1. amorphous Hf$_{0.77}$Al$_{0.12}$Ti$_{0.11}$O$_{x}$: r2SCAN with HSE06's shift (remark: a learned potential made the glass) calculated Tauc gap energy E$_{T}$ 4.47 eV, refractive index (633 nm) 2.079
2. amorphous Te$_{0.52}$As$_{0.48}$: r2SCAN with HSE06's shift (remark: a learned potential made the glass) refractive index (1550 nm) 4.570
3. amorphous Al$_{0.62}$Nb$_{0.28}$Hf$_{0.1}$O$_{1.83}$: r2SCAN+rVV10 (remark: a learned potential made the glass) mass density (ρ) 4.389 g/cm3, Young's modulus E 123 GPa, average cation coordination 5.07, mean bond distance 1.893 angstrom, formation energy per atom -3.13 eV per atom
4. amorphous Zn$_{0.77}$Ga$_{0.16}$Si$_{0.07}$O$_{x}$: DFT (r2SCAN) (remark: a learned potential made the glass) total dielectric constant (electronic + ionic) 11.4